Computed values

GaPd7 (space group Fm-3m, no. 225) by r²SCAN => plasma frequency 4.33 eV, rms band velocity at the Fermi level 2.73 ×10⁵ m/s, ρ_0 × λ 8.49 ×10⁻¹⁶ Ω m²